Task: estimate the DFT-LDA result for hexagonal Zr<sub>5</sub>VC<sub>2</sub>N<sub>4</sub> in #187 (remark: doubtful: it includes the strain energy of another functional's geometry).
Answer: formation energy per atom -1.46 eV per atom